First-principles data

| Crystal | Symmetry | System | Functional | Remark | Result |
|---|---|---|---|---|---|
| L12 TiIr3 | - | W replacing Ir (W(Ir)), site fraction 1/24 | r2SCAN+SOC | doubtful: it includes the strain energy of another functional's geometry | substitutional energy 1.12 eV |
| Sr2ZnAsBi | #36 | - | PET-OMat-S+D3(BJ) (machine-learned potential) | - | bulk elastic modulus 36 GPa |
| Pb3SnSSe3 | Pmm2 | As substituting for Se (site 2 of 3), 1 in 12 | GGA-PBEsol | doubtful | substitutional energy 1.09 eV |
| AlBAs2 | P-4m2 | (100) surface, 16.4 Å film | r²SCAN | - | E_vac − E_VBM 4.84 eV |
| Ru4Rh5(100) slab | #139 | 8.0 Å thick film | HSE06 | - | vacuum work function 4.28 eV |
| Ba5Ga2Al3Sn | #187 | - | HSE06 | - | D(E) averaged from about 0.4 eV below to about 0.4 eV above E_F 0.344 states/eV per atom |
| Al2MoO6 | #136 | - | GGA-PBEsol | - | m_h* (harmonic average over directions) 1.713 m0; isotropic shear modulus μ (Hill approximation) 125.8 GPa; polycrystalline Young's modulus (Hill) 318.0 GPa; second-order elastic constant C11 303.8 GPa; second-order elastic constant C12 196.9 GPa |
| Ca3PdGa3Ge2(10-10) slab | #189 | 17.9 Å thick film | WC | - | vacuum work function 3.05 eV |
| Mg2Ir5B2As | #127 | Ga replacing B (Ga(B)), site fraction 1/12 | MS-B86bl | - | D(E) averaged from about 0.4 eV below to about 0.4 eV above E_F 0.285 states/eV per atom |
| CdGeTeO6 | #149 | neutral Te self-interstitial (Te(i)), 27-site supercell, all Δμ = 0 relative to the elemental phases | MACE-MPA-0 (machine-learned potential) | - | energy of formation 4.65 eV |
| ScCuSnSe2Te | Cmcm | In substituting for Sn, 1 in 6 | BEEF-vdW | - | D(E) averaged from about 0.4 eV below to about 0.4 eV above E_F 0.179 states/eV per atom |
| Ir4Rh5Ni | P4/mmm | (110) surface, 3.8 Å film | HSE06 | doubtful: it includes the strain energy of another functional's geometry | surface energy per unit area 2.68 J/m2 |
| UReB4 | #65 | - | HSEsol | - | D(E) averaged from about 0.4 eV below to about 0.4 eV above E_F 0.408 states/eV per atom |
| Fe5Pt | #166 | - | r²SCAN | not the ground state | volume 15.3 Å^3/atom |
| CdSbSe2I(110) slab | #12 | 7.9 Å thick film | HISS+SOC | - | E_vac − E_VBM 6.79 eV |
| Bi4Sb2SeTe8 | - | neutral Se antisite on the Sb site (Se(Sb)) in a sheet, calculated in a cell of 30 atoms | r²SCAN | - | computed largest E_g near the Fermi energy 0.402 eV; computed E_gap (HOMO-LUMO) 0.000 eV |